{"compound": "La3CdAlS7", "space_group": "P63", "method": "r2SCAN meta-GGA", "max. phonon frequency [cm⁻¹]": 480, "highest LO phonon frequency at Γ [cm⁻¹]": 480, "phonon band centre [cm⁻¹]": 191, "Debye temp. (from avg. phonon frequency) [K]": 367, "widest phononic band gap [cm⁻¹]": 65, "zero-point vibrational energy (ZPVE) [meV per atom]": 35.6}